DFT results

compound  functional  remark  thermochemical threshold Eth(0 K) [eV]
gas-phase ion-pair formation e⁻ + SiF2(OSiMe3) → SiF2⁻ + OSiMe3⁺ (rearranged) + e⁻  r²SCAN-D4//ωB97X-D3(BJ)  not checked against measurements  9.49